Simulation summary

DFT-PBEsol gives TaNb₃AsP₃ [No. 8] (at 15 GPa) a DOS near EF (about ±0.2 eV) of 0.126 states/eV per atom.
DFT-r2SCAN gives hcp chromium a DOS near EF (about ±0.2 eV) of 1.249 states/eV per atom, an avg. Fermi velocity vF of 3.655 10⁵ m/s and a ΔE vs. BCC of 466.7 meV atom⁻¹.
DFT-r2SCAN gives Hg₃RbNa₂BiAs [No. 156] a DOS near EF (about ±0.2 eV) of 0.335 states/eV per atom.
optB88-vdW gives hcp Fe [P63/mmc] (+2% uniaxial strain along [1-100]) a DOS near EF (about ±0.2 eV) of 1.294 states/eV per atom, an avg. Fermi velocity vF of 3.464 10⁵ m/s, a strain energy of 5.718 meV atom⁻¹ and a tension-positive uniaxial stress of 8.739 GPa.
DFT (LDA) predicts that SnPt2SSe5 [P3m1] (remark: doubtful: it relaxed to a cell whose proportions differ from the given one's by over 8%) has a DOS near EF (about ±0.2 eV) of 0.178 states/eV per atom.
DFT-HSE06 predicts that intermetallic NbCo₄Ti₅ [No. 123] (at 9 GPa) has a DOS near EF (about ±0.2 eV) of 0.374 states/eV per atom, a degree of spin polarisation around EF of 20.06 % and a largest atomic spin magnetic moment of 1.613 μ_B.
DFT-PBEsol gives intermetallic RuNi₂Cu₃ [No. 6] (+1% biaxial strain in the (010) plane) a DOS near EF (about ±0.2 eV) of 1.093 states/eV per atom, a strain energy of 2.857 meV atom⁻¹ and an average of the two in-plane principal stresses (tension taken as positive) of 3.841 GPa.
MS2 gives Nb6GaPt [Pm-3] a DOS near EF (about ±0.2 eV) of 1.460 states/eV per atom.
DFT-PBEsol predicts that BaHgSn [P63/mmc] (remark: doubtful) has a DOS near EF (about ±0.2 eV) of 0.149 states/eV per atom.
DFT-PBEsol predicts that Ni6CuAu [P2/m] has a DOS near EF (about ±0.2 eV) of 1.484 states/eV per atom, a degree of spin polarisation around EF of -73.78 % and a largest atomic spin magnetic moment of 0.547 μ_B.
DFT-PBEsol gives scandium tin sulfide (Sc₅SnS₄) [No. 87] (on the lattice of Sc5SnSe4) a DOS near EF (about ±0.2 eV) of 0.516 states/eV per atom.
DFT-PBEsol gives potassium rhodium bromide (KRhBr₆) [No. 148] (remark: doubtful: a missing or small moment may come from starting with too little spin, or none) a DOS near EF (about ±0.2 eV) of 0.970 states/eV per atom.
DFT-HSE06 gives SrAg4Zn [P-6m2] (+3% biaxial strain in the (0001) plane, other dimensions held) a DOS near EF (about ±0.2 eV) of 0.399 states/eV per atom, a strain energy of 13.70 meV atom⁻¹ and an average of the two in-plane principal stresses (tension taken as positive) of 2.993 GPa.
LDA+SOC gives intermetallic Ti₄AgAl₅ [No. 123] (+2.4% uniaxial strain along [001]) a DOS near EF (about ±0.2 eV) of 0.766 states/eV per atom.
DFT-PBEsol gives nickel selenide (Ni₂Se₃) [No. 148] (on the lattice of V2Se3) (remark: doubtful) a DOS near EF (about ±0.2 eV) of 0.732 states/eV per atom.
DFT (LDA) gives intermetallic Pt₅Cu [No. 65] a DOS near EF (about ±0.2 eV) of 1.040 states/eV per atom.